Computed values

AlGe in P-1
functional: PET-OMat-S (machine-learned potential)
atomic volume: 22 Å³ per atom

titanium platinum telluride (TiPtTe$_4$) in P-3m1
functional: MACE-MPA-0 (machine-learned potential)
remark: doubtful: it includes the strain energy of another functional's geometry
formation energy per atom: -0.5 eV/atom

indium aluminum nitride (InAl$_2$N$_3$) in I-4m2
functional: HSE06+BSE
real part of the complex refractive index at 589 nm with excitonic effects: 2.478

rubidium strontium cadmium chloride (Rb$_2$SrCdCl$_6$) in Fm-3m
functional: HSE06+BSE
binding energy E$_{bind}$ of the lowest momentum-direct exciton: 0.925 eV
real part of the complex refractive index at 589 nm with excitonic effects: 1.790

ZrPtS$_3$Se in Cm
functional: optB88-vdW
remark: doubtful: the gap is so narrow that the bands may be inverted
effective mass of electrons: 0.46 mₑ

RuB2 in Pmmn, +1.5% shear strain between [001] and [100]
functional: mBEEF
electronic density of states near the Fermi level (within about 0.2 eV): 0.184 states/eV per atom
strain energy per atom: 0.626 meV per atom
shear stress σ$_s$: 1.544 GPa

potassium lutetium oxide (KLuO$_2$) in R-3m
functional: DFT-PBEsol
remark: without LO-TO splitting
top zone-centre optical mode: 490 1/cm

Mg$_2$Y$_2$Cu$_2$As$_3$P in Cm
functional: MS-PBEl
remark: doubtful: it includes the strain energy of another functional's geometry
formation energy per atom: -0.9 eV/atom

sodium potassium zirconium selenide (NaK$_3$ZrSe$_4$) in P-43m
functional: WC
computed lowest direct band-gap energy E$_{dir}$: 1.975 eV

Tl$_2$AsBi in I-42d
functional: DFT-HSE06
electronic density of states near the Fermi level (within about 0.2 eV): 0.078 states/eV per atom

strontium indium oxide (Sr$_3$InO) in Pm-3m, (001)-plane biaxial strain: +1%
functional: DFT-r2SCAN
electronic density of states near the Fermi level (within about 0.2 eV): 0.826 states/eV per atom
free-carrier plasma energy averaged over all directions: 3.072 eV
in-plane Drude plasma frequency: 2.991 eV
unscreened plasma frequency along c: 3.227 eV
orientationally averaged ρλ figure of merit: 22.12 10⁻¹⁶ Ω m²
resistivity–mean free path product in the basal plane: 24.30 10⁻¹⁶ Ω m²

Rb3TaSe2Po2 in Fmm2
functional: WC
m$_h$* (harmonic average over directions): 0.757 mₑ

hafnium zirconium nitride (HfZrN$_2$) in P-3m1
functional: SevenNet-0 (machine-learned potential)
formation energy per atom: -1.7 eV/atom

EuFCl in P4/nmm
functional: DFT-HSE06
remark: without LO-TO splitting
top zone-centre optical mode: 304 1/cm

Ti-Ag compound TiAg in P4/mmm
functional: DFT-PBEsol
electronic density of states near the Fermi level (within about 0.4 eV): 1.190 states/eV per atom
maximum phonon frequency at Γ (simulation cell): 261.4 1/cm

In$_2$SnGeTe$_4$ in P2/m
functional: MACE-MPA-0 (machine-learned potential)
bulk modulus K: 40 GPa

CuInSSe in I2$_1$2$_1$2$_1$, uniaxial [001] strain of -2.25%, laterally clamped
functional: DFT-PBEsol
remark: without LO-TO splitting
top zone-centre optical mode: 309 1/cm

zinc oxide (ZnO) in P4$_2$/mnm, uniaxial strain ε = +2.4% along [001]
functional: GW (G₀W₀@PBEsol)
computed bandgap energy: 2.2 eV
measured: unstrained ZnO (hexagonal, P63mc): band gap = 3.3 eV

wurtzite MgSe, (10-10) plane strained biaxially by -4.5%, remaining dimensions unchanged
functional: DFT-r2SCAN
lowest Γ-point phonon frequency excluding acoustic modes (imaginary reported as negative): 49.93 1/cm

silver aluminum selenide (AgAlSe$_2$) in P4$_2$/m
functional: GW (G₀W₀@HSE06)
computed lowest direct band-gap energy E$_{dir}$: 4.560 eV
measured: AgAlSe2 (chalcopyrite, I-42d): band gap = 2.55 eV

Mg$_7$S$_2$Se$_3$Te$_2$ in R3m
functional: DFT-HSE06
computed bandgap energy: 2.3 eV

Gd$_2$Ni$_2$Si$_5$Ge in Amm2
functional: DFT-r2SCAN
atomic volume: 16 Å³ per atom

CsGeSbI$_6$ in P312
functional: DFT-HSE06
lowest Γ-point phonon frequency excluding acoustic modes (imaginary reported as negative): -29.79 1/cm

tungsten aluminum oxide (WAlO$_4$) in P2$_1$/c
functional: DFT-r2SCAN
formation energy per atom: -2.6 eV/atom